According to r²SCAN, Ni3Bi2S2 (space group Cmcm) (spin-unpolarized) has a ΔEf of -0.3 eV per atom.
According to r2SCAN+rVV10, BaIn3S5Cl (space group P1) has a ΔEf of -1.2 eV per atom.